Simulation summary

With DFT-r2SCAN, we obtain for Si migration by the vacancy mechanism in NiAl (Pm-3m) (starting from Si on Ni's site and a vacancy of Ni, whose lowest pair has Si moved to Al's site) a transition-state silicon magnetic moment of 0 μ_B, a V_rel (saddle point) of 9.1 Å3, a d_min(Si-Ni) at the TS of 2.08 angstrom and a d_min(Si-Al) at the TS of 2.51 angstrom.